Calculated properties

A (103) slab of Ni2Si2Y (I4/mmm) was studied in RPBE, where its RPBE molecular adsorption energy of H2 equals -0.11 eV.
A (110) slab of GeZr3 (P42/n) was studied in RPBE, where its RPBE molecular adsorption energy of H2 equals -0.12 eV.
Within RPBE, a (110) slab of C5Y4 (Pbam) is found to have a RPBE molecular adsorption energy of H2 of -0.07 eV.
Within RPBE, a (010) slab of Ga5ReRu6 (Cmmm) is found to have a RPBE molecular adsorption energy of H2 of -0.46 eV.
Within RPBE, a (10-11) slab of Au12Ca2Pd5 (R-3m) is found to have a RPBE molecular adsorption energy of H2 of -0.20 eV.